Q: What does r2SCAN-L give for F<sub>i</sub><sup>0</sup> in Na<sub>3</sub>GaF<sub>6</sub> (sodium gallium fluoride) (R-3, rhombohedral) (30 atoms per supercell)?
A: The total spin moment per cell is 1 μB and the maximum site-projected spin moment is 0.548 μB.

Task: estimate the DFT-PBEsol result for I<sub>S</sub> (5-fold site) in Y<sub>2</sub>OS<sub>2</sub> (P2<sub>1</sub>/c, monoclinic) (1 out of 16) (remark: doubtful: the moment doesn't fit the electron count, so bands are partly filled on this k-mesh).
Answer: total spin moment per cell 0.849 μB and maximum site-projected spin moment 0.037 μB

Task: estimate the vdW-DF-cx result for K<sub>Cs</sub> in Cs<sub>2</sub>MoCl<sub>4</sub>Br<sub>2</sub> (I4/mmm, tetragonal) (1 out of 8).
Answer: total spin moment per cell 8 μB and maximum site-projected spin moment 1.599 μB

Q: What does AK13 give for Ga substituting for Sn in MgPbSnSe3 (P3m1) (1 in 4) (remark: doubtful: the moment doesn't fit the electron count, so bands are partly filled on this k-mesh)?
A: The total spin moment per cell is 0.888 μB and the maximum site-projected spin moment is 0.228 μB.

Task: estimate the AM05 result for Ga substituting for Mn in RbK2Mn2F7 (I4/mmm) (1 in 4) (remark: not the ground state).
Answer: total spin moment per cell 14 μB and maximum site-projected spin moment 4.553 μB

Task: estimate the vdW-DF-cx result for Mn<sub>Hg</sub> in cinnabar-type HgSe (1 out of 12).
Answer: total spin moment per cell 5 μB and maximum site-projected spin moment 4.416 μB

Q: What does PBEsol+D3(BJ) give for La<sub>Sr</sub> in SrHOI (C2/m, monoclinic) (1 out of 8) (remark: doubtful: the moment doesn't fit the electron count, so bands are partly filled on this k-mesh)?
A: The total spin moment per cell is 0.889 μB and the maximum site-projected spin moment is 0.531 μB.

Task: estimate the r2SCAN+rVV10 result for Zn<sub>Cu</sub> in CuSiO<sub>3</sub> (Pmma, orthorhombic) (1 out of 8) (remark: not the ground state).
Answer: total spin moment per cell 7 μB and maximum site-projected spin moment 0.724 μB